| crystal | space group | case | method | remark | result |
|---|---|---|---|---|---|
| Si2H6 adsorbed on Ru/Si-terminated CsCl-type RuSi(110) precovered with 6.2 CO per nm² | - | 0.97 nm² cell | optB88-vdW//rev-vdW-DF2 | the same calculation in rev-vdW-DF2 missed its lab check on clean surfaces; an adsorbate has partly split; an adsorbed state may be short-lived; it may split as it lands | chemisorption or physisorption energy (negative if bound) -0.47 eV; change in E_ads with respect to the pristine surface (positive = less strongly bound) 2.07 eV |
| Al2O3 on GaN(0001) | - | O atom (bonded to 3 Al at 1.79 to 1.84 Å; 5.2 Å from the defect's centre; 3.1 Å into the amorphous Al2O3 from the interface at the Ga face (0001) of GaN) at an O vacancy (charge +2; 1.1 Å into the amorphous Al2O3 from the interface at the Ga face (0001) of GaN) in a stack | r2SCAN ΔSCF on HSE06 geometries | atoms' shifts narrowly missed their lab check; one small model of the interface; the glass has partly ordered; includes a wider rearrangement of the stack | O 1s chemical shift from the average binding energy in the bulk-like region of the amorphous Al2O3 in the absence of the defect 0.57 eV |
| elementary step SiBr3Cl* → SiBr3* + Cl* on the Si-terminated (210) surface of HfSi (cell with b < c < a) | - | - | rev-vdW-DF2 | not checked against measurements | reaction energy with each species adsorbed separately -2.38 eV |
| reaction Ni(CH2CHCH2)Cp(g) + 3 H2(g) → Ni(s) + 4 C2H4(g) | - | - | ωB97M-V with measured sublimation enthalpies | this method missed its lab check | change in enthalpy on reaction, ΔH, at 298 K -1.00 eV |
| reaction Cu(P(CH3)3)(Cp)* → Cu(Cp)* + P(CH3)3* on Cu(111) | - | - | harmonic transition-state theory on optB88-vdW//rev-vdW-DF2 | the same calculation in rev-vdW-DF2 missed its lab check on barriers | log10 of the rate constant of the forward reaction in s⁻¹ at 200 °C 7.4; log10 of the rate constant of the forward reaction in s⁻¹ at 300 °C 8.2; log10 of the rate constant of the forward reaction in s⁻¹ at 400 °C 8.7; log₁₀(k_−1/s⁻¹), reverse step, per site with θ = 1 for each reacting adsorbate, T = 300 °C 6.7; log10 of the reactive uptake coefficient per gas-surface collision at T = 300 °C 0.0 |
| GaSb | - | Ga-site Ta (Ta_Ga), neutral, 2 unpaired electrons, 1e20 defects/cm³ | r2SCAN + T-matrix and Boltzmann transport | this method missed its lab check; leaves out scattering by the defect's spin or reorientation | average mass-only phonon-defect scattering rate at 0.5 THz 0.054 ns⁻¹; average mass-only phonon-defect scattering rate at 1 THz 2.1 ns⁻¹; average mass-only phonon-defect scattering rate at 1.5 THz 39 ns⁻¹; average mass-only phonon-defect scattering rate at 2 THz 18 ns⁻¹; average mass-only phonon-defect scattering rate at 3 THz 3.6 ns⁻¹ |
| Mg-doped rock-salt CaO (1 Mg replacing Ca in 16 formula units) | - | stress-free, space group Im-3m, pseudocubic axes a ≤ b ≤ c | GGA-PBEsol | not checked against measurements | lattice parameter along the a axis 4.736 Å; lattice parameter b 4.736 Å; c 4.736 Å; volume per formula unit 26.55 Å³ |
| vacuum-separated Hf0.5Zr0.5O2 (001) slab containing 3 cation planes and constructed from the non-centrosymmetric orthorhombic structure (space group Pca2_1) | - | polar axis c, Hf and Zr in alternate planes, with 1 × (OH⁻ added on the positive face and H⁺ added on the negative face) per 26 Å² cell | HSE06 on r2SCAN+rVV10 geometries | not checked against measurements; the bare film is only metastable; sensitive to the arrangement of H | change in ionization potential relative to the bare film (from the bulk VBM, averaged over both surfaces) -0.44 eV |
| pristine MgO(100) | - | etch step COF2(g) → COF (on 1 Mg and 1 O) + F (on 2 Mg), with the surface's Mg-O parted (COF2 breaking its C-F bond), 1.41 nm² cell | rev-vdW-DF2//r2SCAN+rVV10 | not checked against measurements; a lower path may exist; the path starts from an adduct; the product is barely a minimum; the saddle covers only a later part of the step; the saddle covers only part of the step; the saddle may be that of another motion | reverse barrier 0.01 eV |
| (NH2 + H)/Si(100)-(2×1) (one pair per dimer, all NH2 on one side of the row) | - | F atom (in CHF2; bonded to C; accepting an H bond from N; one of 2 alike) of reacted CF2 (turned into CHF2 (with H from the slab, on N)), coverage 0.85 per nm² | r2SCAN+rVV10 | other products may be lower | interatomic distance between bonded F and C atoms 1.40 Å; H···acceptor distance of the hydrogen bond accepted from N 2.17 Å; z coordinate relative to the highest non-hydrogen atom of the slab without adsorbate 1.6 Å |
| interstitial Co atom in densified a-SiO2 | - | mean over cells' lowest sites | r2SCAN+rVV10 on r2SCAN geometries | not checked against measurements; the glass is a bond-switching model; charge or spin leaves the guest in some cells; inside a band | E(+2/+3) - E_VBM -0.99 eV |
| Si3H8* → SiH3SiH2* + SiH3* on Si-terminated Mo3Si(110) with 3.7 PF3 nm⁻² preadsorbed | - | 1.35 nm² cell | harmonic transition-state theory on RPBE//rev-vdW-DF2 | the layer rearranges into a higher form than its reference, and a lower one may exist; the reactant is unbound in this method, so this means little | log10 of the rate constant of the forward reaction in s⁻¹ at 200 °C 0.3; log10 of the rate constant of the forward reaction in s⁻¹ at 300 °C 2.5; log10 of the rate constant of the forward reaction in s⁻¹ at 400 °C 4.0 |
| Se-doped SiGe (F-43m, 7.3×10²⁰ cm⁻³, 3.12% of Si sites substituted) | - | ordered alloy, periodic array of neutral dopants, at the undoped r2SCAN lattice, site symmetry -43m, no spin-orbit coupling | HSE06 on r2SCAN geometries | not checked against measurements | calculated undoped band-gap energy Eg0 1.091 eV |
| aqueous oxidation of the Si-H bond of Si(SiH3)3-H (a cluster model of silicon) by H2O2 with HF | - | 3 further explicit waters, etchant at 1 mol/L, its parts already together, one-step oxidation | PBE0-D3(BJ)/SMD//B3LYP-D4 | this method missed its lab check | G(TS) − G(separated reactants) at 25 °C for the step that forms Si–O and H–O, breaks Si–H and O–O and transfers 4 H 131.3 kJ mol⁻¹ |
| gas-phase protolysis Ti(N(CH3)2)2Cl2 + HI → Ti(N(CH3)2)2ClI + HCl | - | - | ωB97M-V//ωB97X-D3(BJ) | this method missed its lab check on transition metals' reaction enthalpies | ΔHr(T = 298 K) 9.3 kJ mol⁻¹; Gibbs free energy of reaction at 100 °C and 1 bar 11.8 kJ mol⁻¹; Gibbs free energy of reaction at 200 °C and 1 bar 12.7 kJ mol⁻¹; Gibbs free energy of reaction at 300 °C and 1 bar 13.5 kJ mol⁻¹; Gibbs free energy of reaction at 400 °C and 1 bar 14.5 kJ mol⁻¹ |
| hydroxylated α-Al2O3(0001), with 5.1 terminal OH and 5.1 bridging OH per nm² | - | Si atom (in ClH2Si; bonded to 2 H and Cl, and to O of the surface) of reacted SiH2Cl2 (split into ClH3OSi (with OH from the slab, with no bond to the surface) and Cl (on Al)), coverage 0.73 per nm² | r2SCAN ΔSCF on r2SCAN+rVV10 geometries | its lab check passed, but had no case like this; other products may be lower | EB(Si 2p3/2) (adsorbate-free surface E_vac = 0, calibrated to one experimental line) 107.45 eV |
| aqueous-phase scission of the silicon–oxygen bond in Si(OH)F2-OSi(OH)3 (a molecular model for SiO2) by the H2F3⁻ ion | - | 3 further explicit waters, etchant at 1 mol/L, associative path | ωB97M-V/C-PCM//B3LYP-D4 | this method missed its lab check | G(INT3, adduct) − G(separated reactants) at 25 °C -17.6 kJ mol⁻¹; TS4 Gibbs energy ΔG referenced to the separate reactants at 25 °C (transfer of hydrogen) -12.2 kJ mol⁻¹; ΔG_IM4 relative to the sum of the isolated reactants (adduct, T = 25 °C) -15.5 kJ mol⁻¹; Gibbs free energy of the 5th TS referenced to reactants at infinite separation, Si–O bond cleavage and H transfer, T = 25 °C -4.2 kJ mol⁻¹; ΔG of the product complex vs. separated reactants (25 °C) -14.4 kJ mol⁻¹ |
| a shorted capacitor of tetragonal (P4mm) PbTiO3 (001) between Cr(001) electrodes | - | 16 cation planes thick, ending in TiO2 below and PbO above, bcc Cr strained to fit the film, abrupt single-domain model | LDA on r2SCAN+rVV10 geometries | not checked against measurements; carriers spilled into the film in r2SCAN+rVV10, so barriers and fields reflect a pinned band edge, not the interface; sensitive to the k-mesh | polarisation-induced change in mean electron barrier Δφn (both interfaces, up state minus down state) 0.20 eV |
| self-trapped holes (a peroxide at charge +2) in amorphous Ga-Zn oxide (Ga:Zn = 1:5) | - | on atoms within a few Å of an O site at the top of the valence band, originally bonded to Ga at 1.89 Å, Zn at 2.02 Å, Zn at 2.08 Å, Zn at 2.16 Å, Fermi level at the conduction band minimum, against the perfect film | DD-PBE0 | a learned potential made the glass; not checked against measurements, and a related check on crystals missed; one site in one model | E_f (q = +2) 3.88 eV |
| dissociation of adsorbed (CH3)3CNH2 into adsorbed CH3C(CH2)(CH3)NH2 and H on CO-precovered Rh(111) (7.9 CO per nm²) | - | 1.01 nm² cell | optB88-vdW//rev-vdW-DF2 | the same calculation in rev-vdW-DF2 missed its lab check on clean surfaces' barriers; any barrier to entering the layer is left out | Ea,app (from the gas-phase reactant) -1.06 eV |
| InAlP2 (P-4m2) with C on 3.12% of the P sites (6.8×10²⁰ cm⁻³) | - | ordered alloy, periodic array of neutral dopants, at the undoped r2SCAN lattice, no spin-orbit coupling | LAK on r2SCAN geometries | not checked against measurements | EV − EF (undoped host with the same number of holes in jellium) 0.199 eV |
| gas-phase protonolysis TS for MoCl4 + HBr → MoBrCl3 + HCl | - | triplet path | ωB97X-D3(BJ) | - | bond-forming H···Cl distance 1.33 Å; Mayer's bond order for the nascent hydrogen-chlorine bond 0.81 |
| Sc at the Σ11 symmetric tilt grain boundary of bcc Mo with boundary plane (332) and tilt axis [1-10] | - | one solute atom per 0.93 nm² | r2SCAN meta-GGA | only its sign was checked against measurements | effect of solute on work of separation, per solute atom, Rice-Wang (positive = cohesion-enhancing, negative = embrittling), ground-state solute site on either fracture surface -1.00 eV; change in the Griffith work of interfacial separation due to the solute (most stable site on either fracture surface) -0.17 J/m^2 |
| MoO2Cl2 on the bare surface of amorphous HfO2 | - | coverage 0.84 per nm², intact | rev-vdW-DF2//r2SCAN+rVV10 | not checked against measurements; one small patch, and a learned potential made the glass | E_slab+ads − E_slab − E_ads,free -2.63 eV |
| monoclinic ZrO2 | P21/c, No. 14 | N-Ti pair (N_O–Ti_Zr), charge +2, spin 1/2, on the O site with 3 Zr at a mean 2.09 Å, about C1 symmetry, nucleus: Zr with 7 O at 2.07 to 2.28 Å, 3.12 Å from the atom with the most spin | DD-PBE0 on HSE06 geometries | not checked against measurements | quadrupolar coupling constant of ⁹¹Zr -41.5 MHz |
| formation of CHOH* and O* from HCOOH* on the Ru(10-15) slab with EtCp preadsorbed at a surface density of 1.8 nm⁻² | - | 1.69 nm² cell | harmonic transition-state theory on RPBE//rev-vdW-DF2 | - | log₁₀(k_−1/s⁻¹), reverse step, per site with θ = 1 for each reacting adsorbate, T = 300 °C -2.0 |
| (010) surface of fluorinated β-Ga2O3, 11.6 F atoms/nm² | - | ligand transfer F* + SiH4 → H* + SiH3F, which hands H to a top Ga atom (originally bonded to 3 F and 2 O), 1.37 nm² cell | HSE06-D3(BJ)//r2SCAN+rVV10 | not checked against measurements; the surface is metastable, as it has a lower form | E_ads before reaction (negative = bound) -0.62 eV; E_rxn, isolated reactants to isolated products -0.32 eV; energy change from the separated reactants to the products as adsorbed, desorption not included -1.08 eV; reaction energy of the product desorption step 0.76 eV |
| a-InGaZnO (In:Ga:Zn = 1:1:2) | - | O atom (neighbours Ga at 1.91 Å (which has 4 O), Ga at 1.98 Å (4 O), In at 2.19 Å (5 O), In at 2.26 Å (6 O); 2.0 Å from the defect) at an O vacancy (charge +2; the missing O was bonded to 1 In and 2 Ga; nearest metals Ga at 1.8 Å, In at 2.4 Å, Ga at 2.7 Å, Ga at 3.2 Å and In at 3.6 Å), 1 eV broadening, energy scale calibrated to ZnO's measured peak | LAK with a full core hole on r2SCAN geometries | not checked against measurements; a learned potential made the glass | O K-edge absorption intensity at the top of peak 1 of 3 (as a cross section) 1.51 Mb; absolute height of the 2nd of 3 peaks in the oxygen K-edge absorption spectrum 0.70 Mb; O K-edge absorption cross section at the 3rd of 3 peaks 0.43 Mb |
| a-InGaZnO (In:Ga:Zn = 1:3:2) | - | O atom (bonded to 1 Ga and 3 Zn; 3.71 Å from the defect) at interstitial H (charge +1; as a hydroxyl; nearest metals Ga at 2.3 Å, Zn at 2.4 Å, Zn at 2.4 Å, Ga at 2.7 Å and Zn at 2.7 Å) | r2SCAN meta-GGA | such values missed their lab check; a learned potential made the glass | ¹⁷O quadrupolar coupling constant C_Q 2.82 MHz; η (EFG) 0.69 |
| clean hexagonal 4H-SiC(11-20) | - | Cl atom (bonded to Hf; Cl-Hf 2.32 Å) of intact adsorbed HfCl4, coverage 0.93 per nm² | PBEsol ΔSCF on r2SCAN+rVV10 geometries | its lab check passed, but had no case like this | EB(Cl 2p3/2) (adsorbate-free surface E_vac = 0, calibrated to one experimental line) 204.76 eV |
| cubic Ir | Fm-3m, No. 225 | (111) cleavage through a layer of substitutional Bi on Ir sites, 3.91 Bi per nm² or 1 per 4 primitive cells of the plane, neutral cell, cut between atomic planes 2.22 Å apart | r2SCAN meta-GGA | not checked against measurements | change in unrelaxed cleavage energy per Bi atom with respect to the pristine crystal -2.16 eV; peak tensile stress in unrelaxed cleavage 30.1 GPa; relative shift of the maximum traction from the pure-crystal value -29.1 % |
| MoO2(ads) → MoO(ads) + O(ads) on tetragonal MoSi2(112) (Si termination, Si precoverage 16.9 nm⁻²) | - | 1.24 nm² cell | harmonic transition-state theory on rev-vdW-DF2 | this method missed its lab check on clean surfaces' barriers; the surface itself rearranges; the layer rearranges into a lower form than its reference; the layer has a lower arrangement that the search missed; the barrier may be far too high, as the path may not begin at the reactant's lowest pose; the saddle has no imaginary mode on a rigid slab; counts from the reactant's rearranged layer | log10 of the rate constant of the forward reaction in s⁻¹ at 200 °C 9.2; log10 of the rate constant of the forward reaction in s⁻¹ at 300 °C 9.8; log10 of the rate constant of the forward reaction in s⁻¹ at 400 °C 10.2; log₁₀(k_−1/s⁻¹), reverse step, per site with θ = 1 for each reacting adsorbate, T = 300 °C 9.3 |